First-principles data

SevenNet-l3i5 (machine-learned potential) predicts that LaMnSi₂ in Cmcm (+3.6% (100) biaxial strain, out-of-plane dimension fixed) has an E_strain of 27.66 meV/atom and a mean biaxial stress (tension positive) of 5.969 GPa. HSE06 gives PbCdSe2 in Cm a computed smallest valence-to-conduction band gap at the same k-point of 1.676 eV. SevenNet-0+D3(BJ) (machine-learned potential) gives MgZnAs₂O₇ in C2/m (C2 ordered phase, 67% dissimilar pairs) (remark: doubtful: the cells may differ in a second way, such as a distortion that only some of them made, so their differences needn't come from the stated change) a relative energy vs. the C2 ordering with 100% heteroatomic pairs of 0.684 meV/atom. PBEsol predicts that BaSrZr2O6 in Amm2 (+3.6% biaxial strain in the (001) plane) (remark: doubtful) has a harmonic average of the effective mass of holes over crystal directions of 1.300 m_0 and an E_strain of 32.01 meV/atom. PBEsol predicts that IrRhCo₂ in Cm (uniaxially strained by -1% along [010]) has a total magnetic moment per atom of 0.59 μB/atom. r²SCAN gives Ti3Mo2Cu5 in P3m1 (at 10 GPa) a unit cell dimension a of 2.646 Å, a c-axis lattice parameter of 22.00 Å, a crystal density of 8.127 g/cm3, a mean nearest-neighbor separation of 2.577 Å, a smallest first-neighbour distance of copper of 2.463 Å and a d_max from Cu to its first coordination shell of 2.683 Å. HSE06 gives a 2D form of CoCl₂ an electron affinity of 3.93 eV. MACE-MPA-0+D3(BJ) (machine-learned potential) predicts that Cu₂GaAlO₄ in P-3m1 has a bulk modulus B of 163 GPa. MS2 predicts that delta-MoN in P63mc (-1.5% uniaxial strain along [0001]) has a density of states N(E) averaged over approximately E_F ± 0.4 eV of 0.369 states/eV per atom. PBE predicts that Co₄ZnGa₁₁ in P2/m has a formation enthalpy of -0.26 eV atom⁻¹. HSE06@PBE predicts that SnGe5Si10 in P1 has a computed smallest valence-to-conduction band gap at the same k-point of 1.052 eV. PBEsol predicts that AgInS₂ in P3m1 has a density of states at the Fermi energy of 0.211 states/eV per atom and a mean carrier speed at the Fermi energy of 2.188 10⁵ m/s.